Relaxed structures from a DFT study of these cases:
- dicarbonyl(cyclopentadienyl)(ethyl)ruthenium adsorbed on bare TiN(100)
- the reaction RuCpEt(CO)2 → RuC9H10O2* (in which its C bonds to the surface's N; RuCpEt(CO)2 = dicarbonyl(cyclopentadienyl)(ethyl)ruthenium) on bare TiN(100)
- the reaction RuCpEt(CO)2 → Ru(C5H5)Et(CO)* + CO* (RuCpEt(CO)2 = dicarbonyl(cyclopentadienyl)(ethyl)ruthenium) on bare TiN(100)
- the reaction RuCpEt(CO)2 → Ru(C5H5)(CO)2* + Et* (RuCpEt(CO)2 = dicarbonyl(cyclopentadienyl)(ethyl)ruthenium) on bare TiN(100)
- the reaction RuCpEt(CO)2 → C9H9O2Ru* + H* (by C-H scission, with the H going to the surface's N; RuCpEt(CO)2 = dicarbonyl(cyclopentadienyl)(ethyl)ruthenium) on bare TiN(100)

They can include metastable forms and reference structures, such as a clean host or a free molecule. Learned potentials proposed many of the starting structures, and made any amorphous part.

A slab (C9H10N52O2RuTi52), relaxed in r2SCAN+rVV10 with the first 52 atoms held:
126
Lattice="10.77 0 0 0 10.77 0 0 0 27.5" pbc="T T F"
N 0 0 6
Ti 2.071 0.414 6
N 4.142 0.828 6
Ti 6.214 1.243 6
N 8.285 1.657 6
Ti 10.356 2.071 6
N 1.657 2.485 6
Ti 3.728 2.9 6
N 5.799 3.314 6
Ti 7.87 3.728 6
N 9.942 4.142 6
Ti 1.243 4.557 6
N 3.314 4.971 6
Ti 5.385 5.385 6
N 7.456 5.799 6
Ti 9.527 6.214 6
N 0.828 6.628 6
Ti 2.9 7.042 6
N 4.971 7.456 6
Ti 7.042 7.87 6
N 9.113 8.285 6
Ti 0.414 8.699 6
N 2.485 9.113 6
Ti 4.557 9.527 6
N 6.628 9.942 6
Ti 8.699 10.356 6
Ti 0 0 8.112
N 2.071 0.414 8.112
Ti 4.142 0.828 8.112
N 6.214 1.243 8.112
Ti 8.285 1.657 8.112
N 10.356 2.071 8.112
Ti 1.657 2.485 8.112
N 3.728 2.9 8.112
Ti 5.799 3.314 8.112
N 7.87 3.728 8.112
Ti 9.942 4.142 8.112
N 1.243 4.557 8.112
Ti 3.314 4.971 8.112
N 5.385 5.385 8.112
Ti 7.456 5.799 8.112
N 9.527 6.214 8.112
Ti 0.828 6.628 8.112
N 2.9 7.042 8.112
Ti 4.971 7.456 8.112
N 7.042 7.87 8.112
Ti 9.113 8.285 8.112
N 0.414 8.699 8.112
Ti 2.485 9.113 8.112
N 4.557 9.527 8.112
Ti 6.628 9.942 8.112
N 8.699 10.356 8.112
Ti 2.051 0.421 10.233
N 4.139 0.829 10.24
Ti 6.227 1.226 10.235
N 8.288 1.66 10.238
Ti 10.36 2.05 10.23
Ti 3.715 2.899 10.224
N 5.796 3.31 10.235
Ti 7.874 3.718 10.225
N 9.944 4.145 10.232
Ti 1.25 4.537 10.224
N 3.313 4.967 10.237
Ti 5.38 5.385 10.215
N 7.455 5.804 10.235
Ti 9.528 6.23 10.228
N 0.832 6.625 10.23
Ti 2.902 7.033 10.213
N 4.972 7.456 10.237
Ti 7.043 7.9 10.233
N 9.113 8.288 10.237
Ti 0.404 8.715 10.224
N 2.488 9.112 10.234
Ti 4.564 9.528 10.213
N 1.655 2.481 10.254
N 6.629 9.946 10.284
Ti 8.704 10.362 10.256
N 10.765 10.768 10.25
Ti 4.115 0.849 12.235
Ti 5.774 3.323 12.225
Ti 9.959 4.181 12.222
Ti 3.309 4.964 12.236
Ti 7.444 5.781 12.226
Ti 0.857 6.62 12.218
Ti 4.972 7.427 12.232
Ti 9.151 8.174 12.248
Ti 2.513 9.098 12.222
Ti 8.278 1.802 12.257
N 10.336 2.092 12.306
Ti 1.645 2.491 12.312
N 0.431 8.68 12.345
Ti 0.118 10.753 12.31
N 2.099 0.402 12.37
N 6.21 1.259 12.362
N 3.729 2.902 12.391
N 7.86 3.753 12.373
N 1.244 4.558 12.387
N 5.379 5.385 12.386
N 9.535 6.212 12.401
N 2.902 7.031 12.388
N 7.047 7.861 12.36
N 4.547 9.518 12.413
Ti 6.482 9.921 12.365
N 8.746 10.38 12.477
C 8.572 10.31 13.856
O 7.367 10.059 14.245
H 7.613 1.859 14.534
O 1.136 1.954 14.648
C 0.397 1.025 14.71
H 9.138 2.786 14.736
H 9.69 7.377 14.789
H 1.471 8.2 15
Ru 10.099 10.406 15.218
C 8.338 2.255 15.261
C 10.07 8.098 15.504
C 0.65 8.507 15.633
H 7.782 3.008 15.834
C 8.877 1.141 16.132
C 9.313 8.73 16.535
H 8.047 0.581 16.569
H 8.252 8.626 16.697
C 0.742 9.384 16.752
H 9.469 1.571 16.945
H 1.64 9.865 17.108
C 10.215 9.52 17.305
H 9.95 10.133 18.152
